DFT results

gaseous Zr(GeH3)Cl3, name: trichloro(germyl)zirconium by ωB97M-V//ωB97X-D3(BJ) -> change in cation energy upon geometry optimization from the neutral structure (cation rearranges) -0.72 eV
gaseous MgCpPh, name: (cyclopentadienyl)(phenyl)magnesium by ωB97M-V//ωB97X-D3(BJ) -> energy change on structural relaxation of the cation after vertical ionization -0.75 eV
gaseous Zn(dmp)2, name: bis(3-dimethylaminopropyl)zinc by ωB97M-V//ωB97X-D3(BJ) -> energy change on structural relaxation of the cation after vertical ionization -0.98 eV
gaseous SbCl3(PMe3), name: trichloro(trimethylphosphine)antimony by ωB97M-V//ωB97X-D3(BJ) -> cation total energy change from the neutral's equilibrium geometry to its own (a weakly bound complex of fragments) -1.07 eV
gaseous CrO2Et2, name: diethyldioxochromium by ωB97M-V//ωB97X-D3(BJ) -> change in cation energy upon geometry optimization from the neutral structure (cation rearranges) -2.66 eV, anion relaxation energy (E_relaxed − E_neutral geometry) -0.50 eV